First-principles data

1. gaseous SiCl2(NiPr2), name: dichloro(diisopropylamido)silicon: B2GP-PLYP-D3(BJ)//ωB97X-D3(BJ) (remark: not checked against measurements) vertical ionization energy 7.41 eV, adiabatic ionization energy 6.31 eV, vertical electron affinity 1.03 eV, adiabatic electron affinity 2.24 eV, anion vertical detachment energy 3.09 eV
2. gaseous GaH2(OSiMe3), name: dihydrido(trimethylsiloxo)gallium: CCSD(T)//ωB97X-D3(BJ) (remark: not checked against measurements) vertical ionization energy 10.11 eV, adiabatic ionization energy 9.03 eV, adiabatic electron affinity 0.43 eV, anion vertical detachment energy 1.45 eV
3. gaseous Se(SiH3)Cl, name: chloro(silyl)selenium: CCSD(T)//ωB97X-D3(BJ) (remark: not checked against measurements) vertical ionization energy 9.25 eV, adiabatic ionization energy 9.00 eV, vertical electron affinity 0.51 eV, adiabatic electron affinity 1.90 eV, anion vertical detachment energy 3.26 eV
4. gaseous IBr, name: iodine monobromide: r²SCAN-D4//ωB97X-D3(BJ) (remark: not checked against measurements) vertical ionization energy 9.54 eV, adiabatic ionization energy 9.55 eV, adiabatic electron affinity 2.74 eV
5. gaseous AlH(NEt2), name: (diethylamido)hydridoaluminium: B2GP-PLYP-D3(BJ)//ωB97X-D3(BJ) (remark: not checked against measurements) vertical ionization energy 7.22 eV, adiabatic ionization energy 6.07 eV, vertical electron affinity 0.47 eV, adiabatic electron affinity 0.98 eV, anion vertical detachment energy 1.26 eV
6. gaseous Al2Cl6, name: aluminium trichloride dimer: PBE0-D3(BJ)//ωB97X-D3(BJ) vertical ionization energy 11.02 eV, adiabatic ionization energy 10.72 eV
7. gaseous HfCl3(NHMe), name: trichloro(methylamido)hafnium: ωB97M-V//ωB97X-D3(BJ) (remark: not checked against measurements) vertical ionization energy 9.67 eV, adiabatic ionization energy 9.05 eV, vertical electron affinity 0.03 eV, adiabatic electron affinity 0.64 eV, anion vertical detachment energy 2.05 eV
8. gaseous InH(NH2)2, name: diamidohydridoindium: ωB97M-V//ωB97X-D3(BJ) (remark: not checked against measurements) vertical ionization energy 8.98 eV, adiabatic ionization energy 8.44 eV, adiabatic electron affinity 0.28 eV, anion vertical detachment energy 1.15 eV
9. gaseous PtF5, name: platinum pentafluoride: ωB97M-V//ωB97X-D3(BJ) (remark: not checked against measurements; far from the other functionals; probably too low, as the hole spreads too widely) vertical ionization energy 13.45 eV
10. gaseous Ge(vinyl), name: vinylgermanium: CCSD(T)//ωB97X-D3(BJ) (remark: not checked against measurements) vertical ionization energy 7.01 eV, adiabatic ionization energy 6.86 eV, vertical electron affinity 0.93 eV, adiabatic electron affinity 1.08 eV, anion vertical detachment energy 1.07 eV
11. gaseous Si(OMe)3(OEt), name: ethoxytrimethoxysilane: PBE0-D3(BJ)//ωB97X-D3(BJ) (remark: not checked against measurements) vertical ionization energy 9.75 eV, adiabatic ionization energy 9.24 eV
12. gaseous SbI3, name: antimony triiodide: CCSD(T)//ωB97X-D3(BJ) (remark: not checked against measurements) vertical ionization energy 8.91 eV, adiabatic ionization energy (the cation is rearranged) 8.94 eV, adiabatic electron affinity 2.18 eV